Simulation summary

Formula, Space group, Functional, Remark, Configurational energy (R-3m ordering taken as zero) [meV per atom]
TiTaC2, No. 227, GGA-PBE, doubtful: it includes the strain energy of another functional's geometry, 0.081